{"formula": "Ge(100) slab with HBr uptake of 6.3 molecules per square nanometre, built from the bare p(2×2) surface with buckled dimers", "case": "removal of one surface atom as GeH2Br(g), simulation cell with a 1.28 nm² cross-section parallel to the surface", "xc": "rev-vdW-DF2//r²SCAN+rVV10", "remark": "not checked against measurements; a rebuilt layer, which a real surface needn't reach; an upper bound", "removal energy (at the easiest site found, with any ligands taken from the surface) [eV]": 2.59}